r2SCAN predicts that MnNaKO2 in Cccm has a magnetic moment of 0.0 μB per atom. PBE gives tetragonal LaOF in P4/nmm a magnetic moment of 0.0 μB per atom. r2SCAN+rVV10 predicts that RhBiBa2N2 in P4/mmm has a magnetic moment of 0.0 μB per atom. r2SCAN+rVV10 gives Mn5Co4S8Cl2 in Pmm2 (remark: the magnetic order is undecided) a magnetic moment of 0.3 μB per atom. PBE predicts that HfZrPd in Fmmm has a magnetic moment of 0.0 μB per atom. HSE06 gives rock salt rubidium iodide a magnetic moment of 0.0 μB per atom. PBE0 predicts that ThZr2F12 in C2/m has a magnetic moment of 0.0 μB per atom. r2SCAN+rVV10 gives In2BrCl in Amm2 a magnetic moment of 0.0 μB per atom. r2SCAN predicts that Co5Fe4Ge3 in Imm2 has a magnetic moment of 1.4 μB per atom. r2SCAN predicts that Tl3SiTe3 in R-3 has a magnetic moment of 0.0 μB per atom. r2SCAN gives Fe2ZnRb4GeS8 in P2 a magnetic moment of 0.4 μB per atom. PBE predicts that IrLiSi in I4mm has a magnetic moment of 0.0 μB per atom. r2SCAN gives KClO4 in C2/c a magnetic moment of 0.0 μB per atom. r2SCAN+rVV10 predicts that GaAuO2 in I41/a has a magnetic moment of 0.0 μB per atom. r2SCAN+rVV10 predicts that NbCaN2 in R-3m has a magnetic moment of 0.0 μB per atom. r2SCAN+rVV10 predicts that PtCs6SeI2 in P21/m has a magnetic moment of 0.0 μB per atom.